Computed values

Calculations on the reaction Ru(C6H6)(chd)* → Ru(C6H6)* + chd* on Ru(0001) precovered with 10.1 H per nm² (1.59 nm² cell, chd: 1,3-cyclohexadiene) with RPBE//rev-vdW-DF2 (remark: the search may have missed a lower arrangement of the layer; the clean surface's value is doubtful; only an estimate, as no saddle converged; it binds differently on the clean surface) yield a ΔEa,app (covered − clean), with gas-phase reference states of 4.14 eV.